Simulation summary

W-doped SnO2 (P42/mnm, 4.17% of Sn sites substituted, 1.1×10²¹ cm⁻³), periodic array of neutral dopants, at the undoped r2SCAN lattice, no spin-orbit coupling | LAK on r2SCAN geometries (remark: the same calculation in HSE06 missed its lab check; dopant states pin the Fermi level, so the carrier count is an estimate) | rigid-band blue shift of the absorption edge of the undoped host at the same electron density: 1.046 eV | rigid-band electron optical effective mass of the undoped host at equal carrier density: 0.357 m_0 | unscreened plasmon energy of the undoped host at matched electron density in the rigid-band approximation (RBA): 1.56 eV
bulk InP (F-43m) in which Mg substitutes for 6.25% of the In (N_Mg = 1.2×10²¹ cm⁻³), periodic array of neutral dopants, at the undoped r2SCAN+rVV10 lattice, no spin-orbit coupling | r2SCAN (remark: the same calculation in HSE06 missed its lab check) | increase in the optical absorption threshold energy: 0.614 eV | hole optical mass: 0.576 m_0 | unscreened Drude plasma energy: 1.71 eV
ZnO (P63mc) with Ti on 6.25% of the Zn sites (2.6×10²¹ cm⁻³), periodic array of neutral dopants, at the undoped r2SCAN lattice, no spin-orbit coupling | r2SCAN (remark: the same calculation in HSE06 missed its lab check) | rigid-band blue shift of the absorption edge of the undoped host at the same electron density: 1.998 eV | rigid-band electron optical effective mass of the undoped host at equal carrier density: 0.584 m_0 | unscreened plasmon energy of the undoped host at matched electron density in the rigid-band approximation (RBA): 2.50 eV
sulfur-doped InAs (F-43m) with a dopant concentration of 2.8×10²⁰ atoms/cm³ (1.56% of the arsenic replaced), periodic array of neutral dopants, at the undoped r2SCAN+rVV10 lattice, no spin-orbit coupling | r2SCAN (remark: the same calculation in HSE06 missed its lab check) | rigid-band blue shift of the absorption edge of the undoped host at the same electron density: 1.291 eV | rigid-band electron optical effective mass of the undoped host at equal carrier density: 0.233 m_0 | unscreened plasmon energy of the undoped host at matched electron density in the rigid-band approximation (RBA): 1.28 eV
crystalline InGaZnO4 (R3m) at a substitutional Ge doping level of 3.1×10²¹/cm³ (Ga-site fraction 25%), crystal with Ga and Zn in separate layers, periodic array of neutral dopants, at the undoped r2SCAN lattice, no spin-orbit coupling | LAK on r2SCAN geometries (remark: the same calculation in HSE06 missed its lab check) | rigid-band blue shift of the absorption edge of the undoped host at the same electron density: 1.960 eV | rigid-band electron optical effective mass of the undoped host at equal carrier density: 0.646 m_0 | unscreened plasmon energy of the undoped host at matched electron density in the rigid-band approximation (RBA): 2.56 eV
tin-doped InAs (F-43m) with a dopant concentration of 2.8×10²⁰ atoms/cm³ (1.56% of the indium replaced), periodic array of neutral dopants, at the undoped r2SCAN+rVV10 lattice, no spin-orbit coupling | TASK on r2SCAN geometries (remark: the same calculation in HSE06 missed its lab check) | rigid-band blue shift of the absorption edge of the undoped host at the same electron density: 1.230 eV | rigid-band electron optical effective mass of the undoped host at equal carrier density: 0.255 m_0 | unscreened plasmon energy of the undoped host at matched electron density in the rigid-band approximation (RBA): 1.23 eV
hexagonal GaN (P63mc) in which Zn substitutes for 1.39% of the Ga (dopant concentration 6.1×10²⁰ cm⁻³), periodic array of neutral dopants, at the undoped r2SCAN lattice, no spin-orbit coupling | r2SCAN (remark: the same calculation in HSE06 missed its lab check) | Moss–Burstein shift from rigid-band doping of the pure host to the same hole concentration: 0.171 eV | hole optical mass from rigid-band filling of the pure host to the same carrier concentration: 1.48 m_0 | unscreened plasma energy of the undoped host in the rigid-band approximation at the same hole concentration: 0.755 eV
bulk GaAs (F-43m) in which Si substitutes for 6.25% of the Ga (N_Si = 1.4×10²¹ cm⁻³), periodic array of neutral dopants, at the undoped r2SCAN lattice, no spin-orbit coupling | LAK on r2SCAN geometries (remark: the same calculation in HSE06 missed its lab check) | rigid-band blue shift of the absorption edge of the undoped host at the same electron density: 0.758 eV | rigid-band electron optical effective mass of the undoped host at equal carrier density: 0.249 m_0 | unscreened plasmon energy of the undoped host at matched electron density in the rigid-band approximation (RBA): 2.76 eV